Simulation summary

Crystal  Space group  Case  Functional  Result
K4CaU3O12  #229  -  r2SCAN  bulk over shear modulus 1.92; longitudinal sound speed 5.59 km/s; transverse sound speed 3.10 km/s; mean sound speed 3.45 km/s; Debye temperature 409 K; minimum lattice thermal conductivity 1.0 W/(m K)
MgMnO(PO4)  #9  -  r2SCAN+U  elastic constant (C11) 162 GPa; elastic constant (C12) 100 GPa; elastic constant (C13) 67.3 GPa; elastic constant (C22) 183 GPa; elastic constant (C23) 99.0 GPa; elastic constant (C33) 198 GPa
TaMo2B2  P4/mbm  -  r2SCAN  states at the Fermi level per eV per atom of its element (Ta 5d) 0.68; states at the Fermi level per eV per atom of its element (Mo 4d) 0.70; states at the Fermi level per eV per atom of its element (B 2p) 0.12
NiSc2GeO6  #146  -  r2SCAN+U  hole mass (in the ab plane) 12 m_e; hole mass (along c) 4.7 m_e
Zr3Fe20B6  #225  -  r2SCAN  formation energy -0.2 eV/atom
Pd2In2Bi  P4/mbm  -  r2SCAN  electrons per atom (filled shells, Pd 4d) 9.4; band centre from the Fermi level (filled shells, Pd 4d) -3.27 eV; electrons per atom (filled shells, In 5s) 1.1; band centre from the Fermi level (filled shells, In 5s) -5.93 eV; electrons per atom (filled shells, In 5p) 2.0; band centre from the Fermi level (filled shells, In 5p) -3.76 eV
Fe2V(PO4)3  C2/c  -  r2SCAN+U shifted to the HSE06 gap  refractive index at 589 nm (nearly perpendicular to the ab plane) 1.82; refractive index at 589 nm (along b) 1.84; refractive index at 589 nm (at 4° from a) 1.87
SrIr2Zn9  I41/amd  193Ir Mössbauer spectrum  r2SCAN  isomer shift against Ir metal (Ir) 0.09 mm/s